Formula	Space group	System	Method	Result	experimental value
rhombohedral ZnAg2Ba	R-3m, rhombohedral	-	MACE-MPA-0 (machine-learned potential)	E_form -0.22 eV per atom	-
rhombohedral barium hexafluoroiridate(IV)	R-3m, rhombohedral	-	optPBE-vdW	E_form -2.62 eV per atom	-
orthorhombic Ti3WCN	Amm2, orthorhombic	-	PET-MAD-S 1.6 (machine-learned potential)	B0 230 GPa	-
2H-tungsten ditelluride	-	-1.6% uniaxial deformation along [0001]	hybrid DFT (HSE06)	calculated electronic band gap 1.18 eV	WTe2 (1T', 6-layer polytype): band gap 0.06 eV (quantum spin Hall monolayer on bilayer graphene/6H-SiC, scanning tunneling spectroscopy)